Simulation summary

InSbP2O8 (space group #12) by HSE06 (remark: doubtful: two programs disagree under PBEsol) -> calculated smallest direct gap 3.760 eV
AgAlSiTe4 (space group I-4), +2.4% uniaxial strain along [001] by B1WC -> calculated smallest direct gap 2.439 eV, energy relative to the unstrained structure 1.731 meV/atom, uniaxial stress σ (positive in tension) 0.836 GPa